DFT results

formula & functional & remark & minimum adatom–Cu distance in the ground-state adsorption geometry [Å] & adatom height at the lowest-energy site, relative to the outermost atom of the clean surface [Å] & Bader charge at the most stable site [e] & absolute Hirshfeld spin moment of the adatom at its most stable site [Bohr magnetons] \\
\hline
Ti adatom on Cu(110) & r2SCAN+rVV10 & the adatom is metastable, as it's lower once it enters or rearranges the surface & 2.49 & 1.28 & 1.06 & 1.65 \\